Calculated properties

amorphous phase of In-Ga-Zn-O with 1:1:2 cation stoichiometry, O atom (bonded to 1 In and 2 Zn; 3.05 Å from the defect) at an O vacancy (charge 0; the missing O was bonded to 1 In, 1 Ga and 2 Zn; nearest metals Ga at 1.7 Å, Zn at 1.7 Å, In at 1.8 Å, Zn at 2.3 Å and In at 3.4 Å) by r²SCAN (remark: not checked against measurements; a learned potential made the glass; with the core hole its sign may differ) -> initial-state O 1s core-level binding energy shift relative to the O average in the defect-free film -0.12 eV, ΔE$_{B}$(O 1s, initial state) with respect to the same site in the defect-free cell 0.05 eV
electron-attachment-induced fragmentation of vapor-phase IrO$_{2}$Cl into IrO$_{2}$⁻ and neutral Cl by CCSD(T)//ωB97X-D3(BJ) (remark: not checked against measurements; some of this molecule's thresholds have a large triples correction) -> E$_{th}$ (thermochemical, 0 K) -0.17 eV
amorphous phase of In-Ga-Zn-O with 3:1:2 cation stoichiometry, O atom (bonded to 3 In and 1 Zn; 2.82 Å from the defect) at interstitial H (charge +1; as a hydroxyl; nearest metals Zn at 2.3 Å, Ga at 2.4 Å, Zn at 2.7 Å, In at 2.8 Å and Ga at 2.9 Å) by r²SCAN (remark: such values missed their lab check; a learned potential made the glass) -> ¹⁷O C_Q 1.35 MHz, EFG tensor asymmetry 0.70
decomposition of adsorbed Co(CH$_{2}$CCH$_{2}$)(CO) to adsorbed Co(CH$_{2}$CCH$_{2}$) and adsorbed CO on the Co(0001) surface by RPBE//rev-vdW-DF2 (remark: this method puts whole depositions too far uphill) -> surface reaction energy ΔE, each adsorbate in its own cell 0.21 eV